{"formula": "Hg3AsBr3", "sg": "P-3m1", "xc": "hybrid DFT (HSE06)", "calculated direct gap E_g^dir [eV]": 1.51}
{"formula": "C15 HfCo2", "xc": "PBEsol+DMFT at 600 K with a fixed double counting", "smaller of the magnetic-ion shares of the valence and conduction band edge states in DMFT, taken as 0 when no gap exists or a wide band sets it [%]": 0.00}
{"formula": "Ti5MoN6", "sg": "C2/m", "xc": "DFT (r2SCAN)", "formation energy [eV atom⁻¹]": -1.7}
{"formula": "LaPd2Al2 (112) surface", "sg": "P4/nmm", "xc": "DFT (r2SCAN)", "surface energy σ [J m-2]": 1.2}